We ran DFT-HSE06 on the Al–Sr complex (Al_La–Sr_La) in hexagonal La2O3 (No. 164) (charge 0, spin 1/2, about C1 symmetry, nucleus: La with 7 O at 2.35 to 2.76 Å, 2.75 Å from the atom with the most spin) (remark: a lower, rearranged state exists; the isotropic part lacks core polarization) and found that its isotropic hyperfine constant a_iso of ¹³⁹La is -18.7 MHz and its b(¹³⁹La) (A∥ = a_iso + 2b) is 0.45 MHz.